Computed values

formula	symmetry	theory	result
La21Mn8C12Sb7	Fm-3m, no. 225	r2SCAN meta-GGA	nearest neighbours (Mn–C) 1.99 Å; nearest neighbours (La–C) 2.55 Å; nearest neighbours (La–Sb) 3.42 Å
manganese chromite	Pnma, no. 62	r2SCAN+U	largest spin moment within a sphere 4.29 μB; best other order less best altermagnet -27 meV per magnetic atom
CsTlTe2Se4	I-42m, no. 121	r2SCAN+rVV10	calculated band gap with spin-orbit coupling 0.00 eV
CaAg2Sn2	C2/m, no. 12	r2SCAN meta-GGA	plasma frequency 5.26 eV; rms Fermi velocity 9.03 ×10⁵ m/s; resistivity times mean free path 16.7 ×10⁻¹⁶ Ω m²; lowest plasma frequency 4.93 eV; highest plasma frequency 5.87 eV; resistivity times mean free path along best axis 13.2 ×10⁻¹⁶ Ω m²
Sr2MgIrO6	I4/m, no. 87	r2SCAN meta-GGA	electron mass (in the ab plane) 0.65 m_e; electron mass (along c) 31 m_e
BaYTe2	R-3m, no. 166	r2SCAN+rVV10	interband ε2 (0.5 eV) 13; interband ε2 (0.75 eV) 4.5; interband ε2 (1 eV) 2.2; interband ε2 (1.25 eV) 1.4; interband ε2 (1.5 eV) 1.2; interband ε2 (2 eV) 1.0
CuAsO4	C2/m, no. 12	r2SCAN+rVV10 shifted to the HSE06 gap	calculated onset above band gap 0.25 eV; onset of direct absorption at 10 per μm 2.58 eV; direct absorption at 589 nm 0.00 per μm; efficiency of an ideal solar cell 0.5 μm thick by direct absorption 11.2 %
Dy2Al3Ge4	Cmce	r2SCAN meta-GGA	elastic constant (C44) 62.5 GPa; elastic constant (C55) 43.6 GPa; elastic constant (C66) 49.0 GPa
Sr2La2O5	Cmce, no. 64	r2SCAN shifted to the HSE06 gap	onset of direct absorption at 1 per μm 5.07 eV; calculated onset above band gap 0.12 eV; onset of direct absorption at 10 per μm 5.86 eV; direct absorption at 589 nm 0.00 per μm; efficiency of an ideal solar cell 0.5 μm thick by direct absorption 0.0 %
Na2CuInF8	P-1	r2SCAN meta-GGA	mean Bader basin volume (Na) 8.0 Å³; mean Bader basin volume (Cu) 9.0 Å³; mean Bader basin volume (In) 11.6 Å³; mean Bader basin volume (F) 14.5 Å³
MoFe2Pt5	Pbam, no. 55	r2SCAN meta-GGA	states at the Fermi level 0.63 per eV per atom
BaPb2Ti2O7	R32, no. 155	r2SCAN meta-GGA	nearest neighbours (Ti–O) 1.81 Å; nearest neighbours (Pb–O) 2.23 Å; nearest neighbours (Ba–O) 2.75 Å